Simulation summary

crystal, case, theory, remark, initial-state In 1s core-level binding energy shift relative to the In average in the defect-free film [eV], initial-state ΔBE(In 1s) vs. the same atom without the defect [eV]
a-InGaZnO4 obtained at a quenching rate of 3 K ps⁻¹, "In atom (bonded to 5 O and 1 H; to 6 O without the defect; 1.97 Å from the defect) at an O vacancy holding one H (charge +1; as H on metal; the missing O was bonded to 2 In and 1 Zn; nearest metals Zn at 2.1 Å, In at 2.1 Å, In at 2.1 Å, Ga at 3.0 Å and Zn at 3.5 Å)", DFT-r2SCAN, "not checked against measurements; a learned potential made the glass; without the cell's charged background, about 0.2 eV higher per unit of positive charge; with the core hole its sign may differ", 0.59, 0.49